DFT-PBEsol run on Cu2CoSnSe4 (Fmm2), uniaxial strain ∥ [001]: -3% finished: electronic DOS in a window of about ±0.4 eV centered on the Fermi energy = 0.499 states/eV per atom, largest local magnetic moment (spin contribution) = 1.761 Bohr magnetons, strain energy per atom = 2.307 meV per atom, uniaxial stress σ (positive in tension) = -1.060 GPa
DFT-PBE run on RuMo3Si8 (Cmmm), uniaxial strain ∥ [010]: +1% finished: electronic DOS in a window of about ±0.4 eV centered on the Fermi energy = 0.350 states/eV per atom
DFT-PBEsol run on CaFe2O4 (Cmcm), uniaxial strain ∥ [001]: +2% finished: electronic DOS in a window of about ±0.4 eV centered on the Fermi energy = 0.671 states/eV per atom, near-EF spin polarization = -30.98 %, largest local magnetic moment (spin contribution) = 3.211 Bohr magnetons, strain energy per atom = 2.023 meV per atom, uniaxial stress σ (positive in tension) = 3.859 GPa [measured: unstrained CaFe2O4 (Pnma): ordered moment = 4 μB (for Fe, 4.2 K)]
DFT (LDA) run on Sr2CaPb3O9 (Cmmm) (remark: doubtful) finished: electronic DOS in a window of about ±0.4 eV centered on the Fermi energy = 0.059 states/eV per atom
DFT-r2SCAN run on NbWMo2S8 (Cm), at 1.5 GPa (remark: doubtful) finished: electronic DOS in a window of about ±0.4 eV centered on the Fermi energy = 0.227 states/eV per atom
DFT-PBEsol run on NiAl2O4 (Fd-3m), -0.75% uniaxial strain along [110] (remark: doubtful) finished: electronic DOS in a window of about ±0.4 eV centered on the Fermi energy = 0.413 states/eV per atom, near-EF spin polarization = -99.87 %
DFT-PBE run on TaNb5P6 (Imm2), +1.2% biaxial strain in the (010) plane finished: electronic DOS in a window of about ±0.4 eV centered on the Fermi energy = 0.267 states/eV per atom, strain energy per atom = 4.200 meV per atom, mean in-plane normal stress in the tension-positive convention = 3.635 GPa
PBE+D3(BJ) run on InCuO (C2/c), at 8 GPa (remark: doubtful: it relaxed to a cell whose proportions differ from the given one's by over 8%) finished: electronic DOS in a window of about ±0.4 eV centered on the Fermi energy = 0.180 states/eV per atom
DFT-PBEsol run on Ti2C (Fd-3m), -1.5% biaxial strain in the (001) plane finished: electronic DOS in a window of about ±0.4 eV centered on the Fermi energy = 0.544 states/eV per atom
DFT (LDA) run on Cd6S3Se2Te (P2/m) finished: electronic DOS in a window of about ±0.4 eV centered on the Fermi energy = 0.136 states/eV per atom
DFT-PBE run on HfNbO4 (C2/m) finished: electronic DOS in a window of about ±0.4 eV centered on the Fermi energy = 0.143 states/eV per atom
r2SCAN+rVV10 run on TiMo3S8 (P-6m2), under biaxial strain of -2% in the (0001) plane (remark: doubtful: the average over energy may be far from the value at the Fermi level itself, and can even change the other way) finished: electronic DOS in a window of about ±0.4 eV centered on the Fermi energy = 0.112 states/eV per atom
DFT (LDA) run on PdNi9Al2 (P4/mmm) finished: electronic DOS in a window of about ±0.4 eV centered on the Fermi energy = 1.184 states/eV per atom, near-EF spin polarization = -27.22 %, largest local magnetic moment (spin contribution) = 0.451 Bohr magnetons
DFT-PBEsol run on ZrVTi2Ge2Si6 (C2) (remark: doubtful: the average over energy may be far from the value at the Fermi level itself, and can even change the other way) finished: electronic DOS in a window of about ±0.4 eV centered on the Fermi energy = 0.309 states/eV per atom
DFT-r2SCAN run on Mn5Si3 (P6_3/mcm), under biaxial strain of -1.5% in the (0001) plane finished: electronic DOS in a window of about ±0.4 eV centered on the Fermi energy = 0.934 states/eV per atom, strain energy per atom = 9.128 meV per atom, mean in-plane normal stress in the tension-positive convention = -8.558 GPa
RPBE+SOC run on SnPbSi4Ge6 (Pm), under biaxial strain of -1.5% in the (010) plane finished: electronic DOS in a window of about ±0.4 eV centered on the Fermi energy = 0.048 states/eV per atom
DFT-PBE run on Fe2PtNi9 (P4/mmm) finished: electronic DOS in a window of about ±0.4 eV centered on the Fermi energy = 1.073 states/eV per atom, near-EF spin polarization = -54.20 %, largest local magnetic moment (spin contribution) = 2.874 Bohr magnetons
DFT-PBEsol run on Fe7Rh4Ni3 (Pm) finished: electronic DOS in a window of about ±0.4 eV centered on the Fermi energy = 1.152 states/eV per atom, near-EF spin polarization = 2.30 %, largest local magnetic moment (spin contribution) = 2.561 Bohr magnetons
DFT (LDA) run on Pd2As (Cmc2_1), under biaxial strain of -0.75% in the (001) plane finished: electronic DOS in a window of about ±0.4 eV centered on the Fermi energy = 0.380 states/eV per atom
DFT (LDA) run on CuGaS2 (Pmn2_1) finished: electronic DOS in a window of about ±0.4 eV centered on the Fermi energy = 0.321 states/eV per atom, maximum zone-centre phonon frequency ω_max of the modelled cell = 304.4 cm^-1
LAK run on CrTiCN (Pm) finished: electronic DOS in a window of about ±0.4 eV centered on the Fermi energy = 0.146 states/eV per atom, largest local magnetic moment (spin contribution) = 2.518 Bohr magnetons
r2SCAN+D3(BJ) run on TaWSe4 (P-3m1), under biaxial strain of +1% in the (0001) plane finished: electronic DOS in a window of about ±0.4 eV centered on the Fermi energy = 0.342 states/eV per atom, strain energy per atom = 2.997 meV per atom, mean in-plane normal stress in the tension-positive convention = 2.256 GPa
DFT (LDA) run on Li3Cu2SbO6 (C2/m) (remark: doubtful) finished: electronic DOS in a window of about ±0.4 eV centered on the Fermi energy = 0.419 states/eV per atom
DFT-PBEsol run on NbCo2NiSi2 (Pmn21) finished: electronic DOS in a window of about ±0.4 eV centered on the Fermi energy = 0.732 states/eV per atom